Calculated properties

[r2SCAN+rVV10] β-Si3N4(0001) with 6.0 NH2 and 6.0 NH per nm², reaction N-GaEt2* + N2H4 → N-GaEt(NHNH2)* + C2H6 (co-reactant's ligand exchange; following N-H* + GaEt3 → N-GaEt2* + C2H6; the grafted Ga is bonded to one N and one NH2 of the surface), 1.50 nm² cell (remark: not checked against measurements): adsorption energy E_ads of the reactant (negative = exothermic) = -0.59 eV, reaction energy with reactants and products at infinite separation = -0.61 eV, ΔE from infinitely separated reactants to infinitely separated products for the best of the sites tested = -1.10 eV, net energy change for adsorption plus surface reaction, starting from separated reactants and excluding product desorption = -0.90 eV, E_des of the gas-phase product = 0.29 eV
[RPBE on r2SCAN geometries] RhSi [Pnma], vacancy-mediated migration of Sb, substitutional on the Si site, paired with a Si vacancy, b < a < c setting (remark: not checked against measurements): binding energy of the solute–vacancy pair (positive values mean binding) = 0.39 eV
[HSE06 on r2SCAN geometries] amorphous InZnO_x (In/Zn = 1/2), Zn atom (bonded to 4 O; 3.82 Å from the defect) at an O vacancy with one H 2.5 Å away (charge -1; as H on metal; the missing O was bonded to 1 In and 3 Zn; the metals nearest to the vacant site are In at 1.6 Å, Zn at 1.8 Å, Zn at 1.8 Å, Zn at 2.1 Å and In at 3.4 Å) (remark: such values missed their lab check; a learned potential made the glass; it may ionize in a larger cell; metals trap two of the electrons, and in HSE06 such forms are almost never as stable as charge +1): nuclear quadrupole coupling constant C_Q of ⁶⁷Zn = -21.4 MHz
[HSE] N₂OSi₂ [Cmc2₁], substitutional F on the O site neighboring substitutional P on the Si site (FO–PSi), charge -1, spin 1/2, about C1 symmetry, nucleus: N with 2 Si at 1.66 to 1.67 Å and 1 P at 2.13 Å, 2.13 Å from the atom with the most spin (remark: this charge is never the stable one): a_iso(¹⁴N) = 61.9 MHz, ¹⁴N dipolar HFCC A_dip (A∥ = A_iso + 2A_dip) = 5.43 MHz, ¹⁴N nuclear quadrupole coupling constant = -1.88 MHz, η = 0.55, atomic spin population (Voronoi partitioning) = 0.125 electrons, spin-up minus spin-down s occupation in the atom's PAW sphere = 0.021 electrons
[r2SCAN+rVV10] t-phase ZrO₂ (space group P42/nmc) with 6.25 cation% La and 3.12 cation% Mo, zero stress, one Zr₂₉La₂MoO₆₄ special quasirandom structure (SQS) (remark: this method missed its lab check): ΔE relative to the polar Pca2_1 phase = -7.6 meV per formula unit
[ωB97M-V//ωB97X-D3(BJ)] the gas-phase oxidative addition Rh(Me-amd)(CO)2 + CH3OH → RhH(Me-amd)(CH3O)(CO)2, Me-amd: N,N'-dimethylacetamidinate (remark: this method missed its lab check on activation energies): enthalpic barrier at 298 K from infinitely separated reactants along the singlet reaction path = 174.6 kJ mol⁻¹
[HSE] monoclinic HfO2 [P21/c], Al on Hf's site next to interstitial Cu, charge +1, spin 1/2, about C1 symmetry, nucleus: Hf with 7 O at 2.07 to 2.22 Å and 1 Cu at 2.69 Å, 2.69 Å from the atom with the most spin (remark: hardly checked against measurements for such a metal; the isotropic part lacks core polarization): ¹⁷⁷Hf HFC principal value A_ii (lowest in magnitude) = -3.66 MHz, hafnium-177 hyperfine interaction tensor eigenvalue with the middle absolute value = -3.97 MHz, ¹⁷⁷Hf principal hyperfine coupling constant (largest in magnitude) = -4.43 MHz
[r2SCAN+rVV10] SiO₂(101) (α-cristobalite, 4.9 single silanols/nm²), band of the bend of OH bonded to Si (mixed with the Si-O stretch of OH bonded to Si; motion of the slab's own bonds; 2 modes per cell) at the reacting site before the step Ru(chd)(CO)3 → Ru(chd)(CO)2* + CO (chd = 1,3-cyclohexadiene), simulation cell of 1.6 nm² (remark: not checked against measurements): IR band intensity per simulation cell (electric field along the surface normal) = 5.5 km/mol
[LAK on r2SCAN geometries] amorphous oxide with a metal composition of In:Ga:Zn = 2:1:3, O atom (bonded to 1 In, 1 Ga and 1 Zn; 3.11 Å from the defect) at interstitial H (charge -1; as a hydroxyl; nearest metals Zn at 2.6 Å, Zn at 2.6 Å, In at 2.6 Å, In at 2.8 Å and In at 2.8 Å) (remark: such values missed their lab check; a learned potential made the glass; it may ionize in a larger cell; metals trap two of the electrons, and in HSE06 such forms are almost never as stable as charge +1; includes a lasting rearrangement of the glass): ¹⁷O quadrupole coupling C_Q (eQV_zz/h) = 4.88 MHz
[rev-vdW-DF2] CH₂* on Al-terminated Ni₂Al₃(101̄1): net Bader charge of the adsorbate = -1.36 e, change in work function due to adsorption of one adsorbate per 1.21 nm² = 0.18 eV, highest unscaled harmonic adsorbate frequency ω_max = 2989 1/cm
[HSE06 ΔSCF on r2SCAN+rVV10 geometries] Si₀.₅Ge₀.₅(100) with Si–OH and Ge–H on every dimer, alternating sides along the dimer row, Cl atom (bonded to Al; one of 3 alike) of intact adsorbed AlCl3, adsorbed at a surface density of 0.82 × 10¹⁴ per cm² (remark: its lab check passed, but had no case like this; one random arrangement of the alloy): Cl 2p3/2 binding energy (referenced to the vacuum level of the adsorbate-free surface, calibrated to one measured line) = 203.82 eV
[r2SCAN+rVV10] rock salt Al0.75Sc0.25N with Mg on 8.33% of the cation sites and Zr on 8.33% of the cation sites, stress-free, one quasi-random Al28Sc12Zr4Mg4N48 cell (remark: this method missed its lab check): energy relative to the wurtzite phase = 59.4 meV per formula unit
[HSE06-D3(BJ)//r2SCAN+rVV10] hydroxylated α-Al2O3(0001), with 15.3 bridging OH per nm², reaction O-H* + PCl3 → O-PCl2* + HCl (first ligand exchange), 1.37 nm² cell: computed thin-slab band gap including surface states before the reaction = 5.65 eV, pre-reaction HOMO level of the slab relative to E_vac = -6.32 eV, E_LUMO − E_vac of the slab before reaction = -0.67 eV, computed electronic gap of the thin slab model with its surface states following the reaction and release of any volatile product = 5.63 eV, post-reaction HOMO level of the slab relative to E_vac (any gaseous by-product removed) = -7.12 eV, lowest unoccupied eigenvalue of the final-state slab (E_vac = 0, any gas-phase product removed) = -1.48 eV
[r2SCAN molecular dynamics] initially bare Al(100), then modified (added O: 0.8 per nm²), recoil ejection of O from the surface, kick along the outward normal to the O atom, which has 3 O-Al bonds to the surface and is outermost, 1.27 nm² cell at 0 K, one trajectory after a recoil of 9.129 eV: rise in potential energy 61.21 fs into the simulation = 7.68 eV
[RPBE] diffusion of the Al self-interstitial along the coincidence interface of RuAl(110) with O-terminated α-quartz SiO2(0001), matched at 10:6 surface cells, rotated by 0°, SiO2 strained by 1.1% and -1% (remark: the same calculation in r2SCAN missed its lab check; an idealized interface; not relaxed in its magnetic state; the defect's lowest form includes an antisite, and might come apart; a path might leave an antisite behind; the interface was relaxed in a higher electronic state): lowest-direction migration energy relative to bulk = 1.33 eV, migration barrier in the easiest direction minus the bulk's, plus the segregation energy = -3.69 eV
[DD-PBE0 on HSE06 geometries] GaN, substitutional Rh on the Ga site (RhGa), charge 0, spin 1, about C3v symmetry, nucleus: Ga with 4 N at 1.94 to 1.96 Å, 3.22 Å from the atom with the most spin, mean of 3 alike (remark: the sign means little, as η is near 1): nuclear quadrupole coupling constant (NQCC) of gallium-69 = 6.23 MHz
[PBEsol on HSE06 geometries] monoclinic HfO2(001) on amorphous SiO2, interstitial H (charge -1; 4.2 Å into the monoclinic HfO2 from the interface; nearest its centre are H at 0.0 Å, Hf at 2.1 Å and Hf at 2.1 Å) in a stack (remark: atoms' shifts narrowly missed their lab check; one small model of the interface): defect-induced initial-state Hf 4f core-level shift for one atom 3.2 Å from the defect center = -0.08 eV
[r2SCAN with HSE06 band edges] B-Nb₂O₅, Co at an interstitial site (Coᵢ), dopant-favourable growth limit, μ_Co − μ_Co(elemental) = 0 eV (remark: a lower state may be missing; not checked against measurements): energy of formation for net charge +4 with the electron chemical potential at the VBM = -9.13 eV, energy of formation for net charge +3 with the electron chemical potential at the VBM = -8.05 eV, energy of formation for net charge +2 with the electron chemical potential at the VBM = -5.63 eV, energy of formation for net charge +1 with the electron chemical potential at the VBM = -2.64 eV, defect formation energy with E_F halfway between the VBM and CBM = -1.96 eV
[PBEsol on r2SCAN+rVV10 geometries] a free-standing (001) film of 6 cation layers cut from polar orthorhombic (Pca21) Hf0.5Zr0.5O2, polar axis c, Hf and Zr in alternate planes, with 1 × (O replaced by N on the positive face and O replaced by F on the negative face) per 26 Å² cell (remark: not checked against measurements; rough, as the bare film leaves this phase): energy change from the bare film (per pair of charges put on the faces, taking up HF and NH3 and giving off H2O, negative if favorable) = 2.311 eV
[dielectric-dependent range-separated hybrid r2SCAN] substrate-free 1L-InSe with one adsorbed Sn atom (remark: a further charge may be stable): stable charge state at midgap Fermi level = 1 e, most positive thermodynamically stable charge = 2 e, lowest thermodynamically stable charge state = -1 e
[rev-vdW-DF2//r2SCAN+rVV10] 4H-SiC(0001), with one H on each top Si atom, after adsorbing 4.1 HF per nm², removal of one surface atom as SiHF2(g), 0.98 nm² cell (remark: not checked against measurements; a rebuilt layer, which a real surface needn't reach; an upper bound; on the hexagonally stacked one of this polytype's two terraces): lowest removal energy found among the sites, with any ligands supplied by the surface = 4.07 eV
[harmonic transition-state theory on optB88-vdW//rev-vdW-DF2] reaction H2O2* → 2 OH* on Mo(110) precovered with 1.7 PhEt per nm², 1.75 nm² cell, PhEt: ethylbenzene (remark: the same calculation in rev-vdW-DF2 missed its lab check on clean surfaces' barriers; the search may have missed a lower arrangement of the layer; no saddle, as the path falls straight to the products; may be too fast, as any rise to the separated fragments isn't counted; a reactant or product has no intact minimum): log10 of the reverse reaction rate per site in s⁻¹ at unit coverages and 300 °C = -31.9
[r2SCAN+rVV10] p(2×2) asymmetric-dimer reconstruction of clean Si(100), Pt atom (bonded to 5 C, and to Si of the surface) of intact adsorbed Pt(MeCp)Me3, adsorbed at a surface density of 0.85 × 10¹⁴ per cm² (remark: partly dissociated, with a bond stretched by over 18%; at best metastable, as a reacted form is lower): length of the shortest platinum–carbon bond = 2.05 Å, longest Pt–C bond = 2.48 Å, d(Pt–Si_surf) = 2.27 Å, height relative to the topmost heavy atom of the surface before adsorption = 1.9 Å
[optB88-vdW//rev-vdW-DF2] CHNH* dissociating to CNH* + H* on Al/Cu-terminated θ-CuAl₂(101) (remark: the same calculation in rev-vdW-DF2 missed its lab check): energy barrier for the surface reaction from the adsorbed initial state = 1.72 eV
[r²SCAN] amorphous GaZnO_x (Ga/Zn = 1/2), 16 O atoms (those within 4 Å of the defect) at an O vacancy holding one H (charge -1; as H on metal; the missing O was bonded to 1 Ga and 3 Zn; nearest metals Ga at 1.7 Å, Zn at 1.9 Å, Zn at 2.1 Å, Zn at 2.3 Å and Ga at 3.5 Å) (remark: not checked against measurements; a learned potential made the glass; metals trap two of the electrons, and in HSE06 such forms are almost never as stable as charge +1; without the cell's charged background, about 0.2 eV higher per unit of positive charge): average initial-state O 1s core-level binding energy shift relative to the same atoms in the defect-free structure = -0.20 eV
[r²SCAN] Si₂Ti [P6₂22], C40 structure, (0001)[1̄21̄0] shear, all other stress components relaxed (remark: past the first instability in r2SCAN): minimum eigenvalue of the acoustic tensor at 27% shear strain = -7.9 GPa
[RPBE on r2SCAN+rVV10 geometries] Mg (single atom) / free-standing pristine 1L GaS (remark: the same calculation in r2SCAN+rVV10 missed its lab check; the highest hop lies on one face, not in the crossing): saddle-point energy for passing through, measured from the free-atom limit = 1.56 eV
[ωB97M-V/SMD//B3LYP-D4 with 12 explicit outer waters plus a DLPNO-CCSD(T) correction found without them] acid dissociation [As(C₆H₄O₂)(OH)] ⇌ [AsO(C₆H₄O₂)]⁻ + H⁺ in water, ligand, in any protonation state: catecholate (remark: the same calculation in ωB97M-V/SMD missed its lab check; the method's mean absolute error on like measurements is 1.9 log units): −log₁₀ K_a (T = 25 °C) = 5.1
[HSE] interstitial H in amorphous SnO2, mean over 3 sites with 2 Sn around the site, Fermi level at the conduction band minimum, against ½H2 (remark: a learned potential made the glass; not checked against measurements): formation energy E_form at net charge -1, using only hydride-type structures at net charge -1 = 1.47 eV
[LAK on r2SCAN geometries] low-density a-InGaZnO₄ (ρ = 4.75 g/cm³), In atom (neighbours O at 2.10, 2.10, 2.22, 2.23, 2.23 and 2.24 Å; nearest metal Ga at 3.02 Å; 5.2 Å from the defect) at an O vacancy holding one H (charge 0; as H on metal; the missing O was bonded to 1 In, 1 Ga and 1 Zn; nearest metals In at 2.1 Å, Zn at 2.1 Å, Ga at 3.0 Å, Ga at 3.5 Å and Zn at 3.7 Å) (remark: a learned potential made the glass; this form is never the stable one in HSE06): s-like net spin within the atom's PAW radius = 0.002 electrons, p contribution to the atom's net spin in its projector augmented-wave (PAW) sphere = 0.002 electrons, d spin density integrated over the atom's PAW sphere = 0.001 electrons
[r²SCAN] F-43m GaSb containing 2.7×10²⁰ cm⁻³ of Si_Sb defects (1.56% of Sb sites), periodic dopants (q = 0), undoped r2SCAN+rVV10 cell (remark: the same calculation in HSE06 missed its lab check): Δm*_opt/m*_opt due to SOC (undoped host, rigid bands, same p) = 24 %
[PBEsol ΔSCF on HSE06 geometries] slab of Al₀.₂₅Ga₀.₇₅N with Si₃N₄-covered polar faces, N atom (bonded to 3 Ga at 1.84 to 1.85 Å; 0.0 Å from the defect's centre; 1.0 Å into the Al0.25Ga0.75N from the interface at the N face (000-1) of Al0.25Ga0.75N) at an N dangling bond (backed by three Ga) (charge -1; 1.0 Å into the Al0.25Ga0.75N from the interface at the N face (000-1) of Al0.25Ga0.75N) in a stack (remark: atoms' shifts narrowly missed their lab check; one small model of the interface): ΔE_B(N 1s) with respect to the mean E_B inside the Al₀.₂₅Ga₀.₇₅N without the defect = -1.38 eV, initial-state N 1s CLS vs. the mean line of the defect-free Al₀.₂₅Ga₀.₇₅N interior = -1.31 eV, N 1s final-state shift vs. the average peak position in the interior of the pristine Al₀.₂₅Ga₀.₇₅N = -0.07 eV